Simulation summary

A sheet of B2CSe [R3m] (1 layer) was studied in HSE06@PBE (remark: doubtful), where its ionization potential equals 4.21 eV. A sheet of GeSb2Se2Te2 [R3m] (1 layer) was studied in rev-vdW-DF2 (remark: doubtful), where its ionization potential equals 5.90 eV. Within HSE06@PBE, a sheet of Bi3SbTe6 [Cm] (1 layer) is found to have an ionization potential of 5.46 eV. The (100) facet of PdPtF₈ [C2] (thickness t = 6.7 Å) was studied in GGA-PBE, where its ionization potential equals 8.65 eV. Within GGA-PBE, the (112̄0) facet of ordered InAs₀.₇₅Sb₀.₂₅ [P3m1] (thickness t = 8.9 Å) is found to have an ionization potential of 4.96 eV. Within HSE, a freestanding sheet of SnHfS₄ is found to have an ionization potential of 7.16 eV. Within GGA-PBE, the (11-20) surface of In2PSb [P3m1] (8.7 Å film) is found to have an ionization potential of 4.94 eV. A freestanding sheet of CdI2-type SnSe₂ (2-layer-thick film) was studied in HSE06@PBE, where its ionization potential equals 6.37 eV. The (010) facet of monoclinic HfO₂ (thickness t = 5.2 Å) was studied in HSE06@PBE, where its ionization potential equals 5.05 eV. Within GGA-PBE, a freestanding sheet of Zr₃Se₂S₄ is found to have an ionization potential of 6.13 eV. Within GGA-PBEsol, the (11-20) surface of ScGaN2 [R-3m] (4.7 Å film) is found to have an ionization potential of 3.87 eV. The (100) surface of GaAl2AsSb2 [Imm2] (4.2 Å film) was studied in HSE03, where its ionization potential equals 5.53 eV. Within GGA-PBEsol, the (112̄0) facet of B4 MgSe (thickness t = 8.4 Å) is found to have an ionization potential of 6.36 eV. The (110) facet of rocksalt LiCl [Fm3̄m] (thickness t = 3.6 Å) was studied in r²SCAN, where its ionization potential equals 7.37 eV. A slab model of the (110) surface of GaSb (thickness ≈ 9 Å, P substituted for the outermost Sb) was studied in GGA-PBEsol, where its ionization potential equals 4.87 eV. A freestanding sheet of ordered WSe₀.₅Te₁.₅ was studied in DFT-LDA (remark: doubtful), where its ionization potential equals 4.69 eV. Experiment gives CdF2 (Fm-3m) an ionisation energy of 11.7 eV (photoemission threshold, UPS). The (111) surface of fluorite CdF2 [Fm-3m] (12.7 Å film) was studied in revPBE+D3(BJ), where its ionization potential equals 8.14 eV. When SiO2 (amorphous) is measured, the ionisation energy is 9.4 eV. The (001) facet of rutile-type SiO₂ (thickness t = 5.4 Å) was studied in HSE06@PBE, where its ionization potential equals 9.27 eV. A freestanding sheet of AsI₃ [P3̄1m] (4-layer-thick film) was studied in DFT-LDA, where its ionization potential equals 6.22 eV. Within PBEsol+D3, N substituting for O (site 3 of 3) in a sheet of SbAsO4 (1 in 16) is found to have an ionization potential of 6.47 eV. The (010) facet of ordered AlP₀.₂As₀.₈ [Cm] (thickness t = 8.0 Å) was studied in GGA-PBE, where its ionization potential equals 5.44 eV. The (010) facet of Zn₃MgS₃Se [Cm] (thickness t = 3.9 Å) was studied in TPSS, where its ionization potential equals 6.33 eV. Within HSE06+D3(BJ), the (100) facet of ordered AlP₀.₆Sb₀.₄ [I4̄m2] (thickness t = 4.1 Å) is found to have an ionization potential of 5.41 eV. The (112̄0) facet of alpha-AlLiO₂ [R3̄m] (thickness t = 5.7 Å) was studied in GGA-PBEsol, where its ionization potential equals 6.05 eV. Within HSE, a slab model of the (110) surface of KF (with a thickness of about 11 Å) is found to have an ionization potential of 7.11 eV. The (100) surface of BaSrTiO4 [I4mm] (7.9 Å film) was studied in GGA-PBE, where its ionization potential equals 3.70 eV. Within GGA-PBEsol, the (100) surface of HfThSi2O8 [I-4m2] (6.9 Å film) is found to have an ionization potential of 7.10 eV. Within HSE06@PBE, the (112̄0) facet of AlGaBAs₃ [P3m1] (thickness t = 3.8 Å) is found to have an ionization potential of 5.91 eV. A freestanding sheet of ordered W₀.₅Mo₀.₅O₃ [Pmn2₁] (2-layer-thick film) was studied in GGA-PBE, where its ionization potential equals 8.09 eV. Within GGA-PBE, the (001) facet of ordered Hf₀.₅Ti₀.₅O₂ [P2/c] (thickness t = 7.7 Å) is found to have an ionization potential of 6.08 eV. The (001) surface of SnGeO4 [P21/c] (9.8 Å film) was studied in HSE, where its ionization potential equals 8.64 eV. As measured, SnS2 (P-3m1) has an ionisation energy of 6.44 eV (single crystal, 300 K, slight surface contamination, possible band bending, XPS). Within HSE06@PBE, a sheet of 2H-SnS2 [P-3m1] (1 layer) is found to have an ionization potential of 7.31 eV.